First-principles data

Cs2RbTlPd2S4 (space group Cm), +2.25% shear strain between [001] and [010]; PET-OMAD-S+D3(BJ) (machine-learned potential); ΔE vs. the undeformed cell: 1.444 meV per atom; shearing stress: 0.815 GPa
MgLaCu2 (space group Fm-3m), +1.2% biaxial strain in the (111) plane; DFT-HSE06 (remark: doubtful); ΔE vs. the undeformed cell: -0.154 meV per atom
BeHgZnS$_3$ (space group Imm2, no. 44), (100) biaxial strain, ε = -0.75%; PET-OMAD-S (machine-learned potential); ΔE vs. the undeformed cell: 0.949 meV per atom; average in-plane stress (σ$_{xx}$ + σ$_{yy}$)/2 (tensile > 0): -1.045 GPa
wurtzite ZnSe (space group P63mc), +3.6% shear strain between [11-20] and [1-100]; Stillinger-Weber (force field); ΔE vs. the undeformed cell: 2.550 meV per atom; shearing stress: 1.011 GPa
ordered PbSe$_{0.2}$Te$_{0.8}$ (space group C2/m, no. 12), (010) biaxial strain, ε = +2%; GFN1-xTB (tight binding); ΔE vs. the undeformed cell: 12.28 meV per atom; average in-plane stress (σ$_{xx}$ + σ$_{yy}$)/2 (tensile > 0): 3.255 GPa
MgCd3SeTe3 (space group R3m), +3.6% shear strain between [11-20] and [0001]; DFT-r2SCAN; ΔE vs. the undeformed cell: 1.670 meV per atom; shearing stress: 0.450 GPa
wurtzite MgSe (space group P6$_3$mc, no. 186), (10-10) biaxial strain, ε = -3%; r2SCAN+rVV10; ΔE vs. the undeformed cell: 10.51 meV per atom; average in-plane stress (σ$_{xx}$ + σ$_{yy}$)/2 (tensile > 0): -2.115 GPa
GeSb$_2$Te$_4$ (space group R3m, no. 160), under uniaxial strain of +3% in the [11-20] direction, other dimensions fixed; r2SCAN+rVV10; ΔE vs. the undeformed cell: 6.072 meV per atom; applied uniaxial stress (σ > 0 for tension): 1.995 GPa
MgWS4 (space group P2/c), -4.5% biaxial strain in the (100) plane; PET-MAD-S 1.6 (machine-learned potential); ΔE vs. the undeformed cell: 33.49 meV per atom; average in-plane stress (σ$_{xx}$ + σ$_{yy}$)/2 (tensile > 0): -6.066 GPa
Cs$_2$CoS$_2$F (space group P-3m1, no. 164), uniaxial strain ε = +1.5% along [0001]; DFT-PBEsol; ΔE vs. the undeformed cell: 1.315 meV per atom; applied uniaxial stress (σ > 0 for tension): 1.335 GPa
ZnN$_6$ (space group P2$_1$/c, no. 14), uniaxial strain ε = -1.5% along [010]; rVV10; ΔE vs. the undeformed cell: 0.228 meV per atom; applied uniaxial stress (σ > 0 for tension): -0.357 GPa
TiSnO4 (space group I-4m2), +1.5% biaxial strain in the (001) plane; mBEEF; ΔE vs. the undeformed cell: 4.326 meV per atom; average in-plane stress (σ$_{xx}$ + σ$_{yy}$)/2 (tensile > 0): 4.054 GPa
PtN2O2 (space group R-3m), +3% biaxial strain in the (0001) plane; BEEF-vdW; ΔE vs. the undeformed cell: 16.14 meV per atom; average in-plane stress (σ$_{xx}$ + σ$_{yy}$)/2 (tensile > 0): 5.732 GPa
Ta$_3$Pd$_2$ (space group I4/mmm, no. 139), (001) biaxial strain, ε = +1%; EAM (force field); ΔE vs. the undeformed cell: 1.285 meV per atom; average in-plane stress (σ$_{xx}$ + σ$_{yy}$)/2 (tensile > 0): 1.196 GPa
purple plague (AuAl2) (space group Fm-3m), -1.2% biaxial strain in the (001) plane; SevenNet-l3i5 (machine-learned potential); ΔE vs. the undeformed cell: 1.320 meV per atom; average in-plane stress (σ$_{xx}$ + σ$_{yy}$)/2 (tensile > 0): -0.944 GPa
half-Heusler ZrRuTe, uniaxial strain ε = +1.6% along [111]; DFT (LDA); ΔE vs. the undeformed cell: 2.680 meV per atom; applied uniaxial stress (σ > 0 for tension): 2.702 GPa
CdSnO3 (space group P21/m), -1.5% uniaxial strain along [010]; DFT-r2SCAN; ΔE vs. the undeformed cell: 1.945 meV per atom; applied uniaxial stress (σ > 0 for tension): -2.798 GPa
RbCdClBr$_2$ (space group P2$_1$/m, no. 11), (001) biaxial strain, ε = +0.75%; DFT-r2SCAN; ΔE vs. the undeformed cell: 0.252 meV per atom; average in-plane stress (σ$_{xx}$ + σ$_{yy}$)/2 (tensile > 0): 0.162 GPa
Sn$_3$O$_4$ (space group P2$_1$/c, no. 14), uniaxial strain ε = -1% along [001]; DFT (LDA); ΔE vs. the undeformed cell: 0.484 meV per atom; applied uniaxial stress (σ > 0 for tension): -0.906 GPa
Ge4Sn2S4TeSe (space group Cm), -1.5% biaxial strain in the (001) plane; PET-MAD-S 1.6 (machine-learned potential) (remark: doubtful: it relaxed to a cell whose proportions differ from the given one's by over 8%); ΔE vs. the undeformed cell: 1.985 meV per atom; average in-plane stress (σ$_{xx}$ + σ$_{yy}$)/2 (tensile > 0): -0.909 GPa
CsKAg$_2$ZrS$_4$ (space group P2, no. 3), under biaxial strain of +2.4% in the (010) plane, other dimensions fixed; r2SCAN+D3(BJ)-ATM; ΔE vs. the undeformed cell: 5.909 meV per atom; average in-plane stress (σ$_{xx}$ + σ$_{yy}$)/2 (tensile > 0): 1.333 GPa
Ga3AlP2Sb2 (space group R3m), +2.4% uniaxial strain along [11-20]; DFT (LDA); ΔE vs. the undeformed cell: 3.798 meV per atom; applied uniaxial stress (σ > 0 for tension): 2.200 GPa
HfFe5 (space group F-43m), +1.2% uniaxial strain along [110]; PET-OMat-S (machine-learned potential); ΔE vs. the undeformed cell: 1.048 meV per atom; applied uniaxial stress (σ > 0 for tension): 2.160 GPa
w-AlN, uniaxial strain ε = +1% along [0001]; MEAM (force field); ΔE vs. the undeformed cell: 0.802 meV per atom; applied uniaxial stress (σ > 0 for tension): 2.481 GPa
ZB InP, +2.4% shear deformation between [110] and [001]; PET-OMAD-S (machine-learned potential); ΔE vs. the undeformed cell: 2.029 meV per atom; shearing stress: 1.045 GPa
Mg$_2$La$_2$Pd (space group I4/mmm, no. 139), under biaxial strain of +3% in the (001) plane, other dimensions fixed; r2SCAN+SOC; ΔE vs. the undeformed cell: 14.27 meV per atom; average in-plane stress (σ$_{xx}$ + σ$_{yy}$)/2 (tensile > 0): 2.680 GPa
Al$_3$P$_2$As (space group I-4m2, no. 119), (110) biaxial strain, ε = -0.5%; PET-OMat-S (machine-learned potential); ΔE vs. the undeformed cell: 0.420 meV per atom; average in-plane stress (σ$_{xx}$ + σ$_{yy}$)/2 (tensile > 0): -0.614 GPa
RbGaH4 (space group F-43m), +1% biaxial strain in the (111) plane, other dimensions held; SevenNet-l3i5+D3(BJ) (machine-learned potential); ΔE vs. the undeformed cell: 0.321 meV per atom; average in-plane stress (σ$_{xx}$ + σ$_{yy}$)/2 (tensile > 0): 0.295 GPa
WN$_2$ (space group P-6m2, no. 187), (10-10) biaxial strain, ε = +2.4%; DFT-PBEsol; ΔE vs. the undeformed cell: 28.78 meV per atom; average in-plane stress (σ$_{xx}$ + σ$_{yy}$)/2 (tensile > 0): 19.67 GPa
In$_5$Ga$_2$P$_5$As$_2$ (space group R3m, no. 160), (0001) biaxial strain, ε = +0.75%; DFT-PBEsol; ΔE vs. the undeformed cell: 1.178 meV per atom; average in-plane stress (σ$_{xx}$ + σ$_{yy}$)/2 (tensile > 0): 1.011 GPa
W4Mo (space group Fmmm), +0.8% uniaxial strain along [010]; PET-OMAD-S (machine-learned potential); ΔE vs. the undeformed cell: 0.946 meV per atom; applied uniaxial stress (σ > 0 for tension): 2.408 GPa
BaZnO$_2$ (space group Cmcm, no. 63), (001) biaxial strain, ε = -1%; DFT-PBEsol; ΔE vs. the undeformed cell: 2.596 meV per atom; average in-plane stress (σ$_{xx}$ + σ$_{yy}$)/2 (tensile > 0): -2.402 GPa